First-principles data

DFT-r2SCAN run on hexagonal Ti₂SiP (No. 194) finished: ΔEf = -0.90 eV/atom
r2SCAN+rVV10 run on trigonal TiBeBaO₄ (No. 143) finished: magnetization M = 0.00 μ_B/atom